DFT results

| Crystal | Space group | Case | Functional | Remark | Result |
|---|---|---|---|---|---|
| hcp Ru | P6_3/mmc, hexagonal | - | vdW-DF-cx | - | mean density of states in a window of roughly ±0.2 eV centred on EF 0.801 states/eV per atom; mean carrier speed at the Fermi energy 6.547 10⁵ m/s |
| ReRb3H6 | Fm-3m, cubic | same cell size and shape as Cs3ReH6 | PBEsol | - | mean density of states in a window of roughly ±0.2 eV centred on EF 0.655 states/eV per atom; DOS spin polarization near EF -100 %; largest on-site spin moment 0.726 Bohr magnetons |
| La5As4Bi | R-3m | - | MS0 | - | mean density of states in a window of roughly ±0.2 eV centred on EF 0.138 states/eV per atom |
| 4H hexagonal Ag | - | +2% [11-20] uniaxial strain | PBEsol | - | mean density of states in a window of roughly ±0.2 eV centred on EF 0.272 states/eV per atom; mean carrier speed at the Fermi energy 13.64 10⁵ m/s; strain energy per atom 1.110 meV/atom; uniaxial stress σ (positive in tension) 1.405 GPa |
| Er2SbSe | R-3m, rhombohedral | - | HSE06 | - | mean density of states in a window of roughly ±0.2 eV centred on EF 0.353 states/eV per atom; DOS spin polarization near EF -6.81 %; largest on-site spin moment 3.015 Bohr magnetons |
| In7Te | Fm-3m | +1.5% uniaxial strain along [110] | r²SCAN | doubtful: the k-mesh, or the interpolation on it, may be too coarse | mean density of states in a window of roughly ±0.2 eV centred on EF 0.354 states/eV per atom; strain energy per atom 0.403 meV/atom; uniaxial stress σ (positive in tension) 0.430 GPa |
| RhPdO2 | R-3m | -1.6% uniaxial strain along [0001] | PBEsol | - | mean density of states in a window of roughly ±0.2 eV centred on EF 0.163 states/eV per atom; mean carrier speed at the Fermi energy 5.399 10⁵ m/s; strain energy per atom 2.777 meV/atom; uniaxial stress σ (positive in tension) -4.635 GPa |
| RuHfK2O6 | Fm-3m, cubic | - | r²SCAN | - | mean density of states in a window of roughly ±0.2 eV centred on EF 0.336 states/eV per atom; DOS spin polarization near EF 90.07 %; arithmetic mean of the Voigt and Reuss shear moduli 110.5 GPa; E_VRH 275.0 GPa; second-order elastic constant C11 386.1 GPa; second-order elastic constant C12 76.14 GPa |
| Cr3V3Sb2 | R32, rhombohedral | P = 10 GPa | MS-PBEl | - | mean density of states in a window of roughly ±0.2 eV centred on EF 0.733 states/eV per atom |
| Pt5Co | Cmmm, orthorhombic | - | N12 | - | mean density of states in a window of roughly ±0.2 eV centred on EF 1.349 states/eV per atom; DOS spin polarization near EF -31.61 %; largest on-site spin moment 1.906 Bohr magnetons; MAE (positive for easy axis) 0.320 meV/atom; K_MCA (> 0 for an easy axis) 3.532 MJ/m³; orbital part of the moment on the most strongly magnetic element 0.007 Bohr magnetons |
| Ga3Zn3Au2 | R32, rhombohedral | - | LDA | - | mean density of states in a window of roughly ±0.2 eV centred on EF 0.181 states/eV per atom |
| LaPd | Cmcm | - | PBEsol | - | mean density of states in a window of roughly ±0.2 eV centred on EF 0.743 states/eV per atom; mean carrier speed at the Fermi energy 4.774 10⁵ m/s |
| Cr5Mn | Cmmm, orthorhombic | same cell size and shape as MoCr5 | r²SCAN | - | mean density of states in a window of roughly ±0.2 eV centred on EF 1.002 states/eV per atom |
| TaK2Cl6 | Fm-3m, cubic | (110) in-plane biaxial strain of +1%, no out-of-plane cell relaxation | PBEsol | - | mean density of states in a window of roughly ±0.2 eV centred on EF 0.918 states/eV per atom; strain energy per atom -0.113 meV/atom; ⟨σ∥⟩ (tension positive) 0.377 GPa |
| IrCo2Cu2Al | Imm2 | - | HSE06 | - | mean density of states in a window of roughly ±0.2 eV centred on EF 0.286 states/eV per atom; DOS spin polarization near EF -9.89 %; largest on-site spin moment 2.182 Bohr magnetons |
| Zn4La | Cmcm, orthorhombic | sheared by +5.4% between the [001] and [100] axes | PBEsol | - | mean density of states in a window of roughly ±0.2 eV centred on EF 0.627 states/eV per atom; strain energy per atom 8.519 meV/atom; shear stress τ 2.599 GPa |
| Au2Rh3IrLa4 | Cm, monoclinic | +2.25% [100] uniaxial strain | r²SCAN | - | mean density of states in a window of roughly ±0.2 eV centred on EF 0.645 states/eV per atom; strain energy per atom 2.290 meV/atom; uniaxial stress σ (positive in tension) 1.378 GPa |
| PtCr | Pmma, orthorhombic | same cell size and shape as VPt | WC | - | mean density of states in a window of roughly ±0.2 eV centred on EF 1.050 states/eV per atom; mean carrier speed at the Fermi energy 2.513 10⁵ m/s |
| ZrCd2Sb | I-4m2 | - | PBEsol | - | mean density of states in a window of roughly ±0.2 eV centred on EF 0.494 states/eV per atom; mean carrier speed at the Fermi energy 4.316 10⁵ m/s; arithmetic mean of the Voigt and Reuss shear moduli 43.02 GPa; E_VRH 111.6 GPa; second-order elastic constant C11 129.3 GPa; second-order elastic constant C12 85.88 GPa |
| Ga2Pt2ScAg | P-3m1, trigonal | - | r²SCAN | - | mean density of states in a window of roughly ±0.2 eV centred on EF 0.349 states/eV per atom |
| Y2Pt3Pd3 | Pmmm | +1% biaxial strain in the (001) plane | rMS-RPBEl | - | mean density of states in a window of roughly ±0.2 eV centred on EF 0.755 states/eV per atom; strain energy per atom 2.077 meV/atom; ⟨σ∥⟩ (tension positive) 1.933 GPa |
| CoIrMnGe | F-43m, cubic | - | PBEsol | - | mean density of states in a window of roughly ±0.2 eV centred on EF 0.270 states/eV per atom; mean carrier speed at the Fermi energy 5.649 10⁵ m/s; DOS spin polarization near EF 97.14 %; arithmetic mean of the Voigt and Reuss shear moduli 74.14 GPa; E_VRH 201.3 GPa; second-order elastic constant C11 290.4 GPa |
| TiIrO3 | R-3m | - | v2-sregTM | - | mean density of states in a window of roughly ±0.2 eV centred on EF 0.776 states/eV per atom; DOS spin polarization near EF 84.29 %; largest on-site spin moment 1.000 Bohr magnetons |
| W2TaHfC4 | C2/m, monoclinic | under biaxial strain of +0.8% in the (001) plane | OFR2 | - | mean density of states in a window of roughly ±0.2 eV centred on EF 0.228 states/eV per atom; strain energy per atom 2.763 meV/atom; ⟨σ∥⟩ (tension positive) 5.566 GPa |